DFT-HSE06 gives a calcium substitutional on lanthanum (CaLa) in Ni$_3$RuLa$_2$ in R$\bar{3}$m (1 in 8) an average DOS within approximately ±0.4 eV of the Fermi level of 0.527 states/eV per atom. DFT (LDA) predicts that a copper substitutional on gold (CuAu) (site 1 of 3) in Ga$_3$Au$_4$MgCa$_2$ in P$\bar{4}$m2 (1 in 16) has an average DOS within approximately ±0.4 eV of the Fermi level of 0.461 states/eV per atom.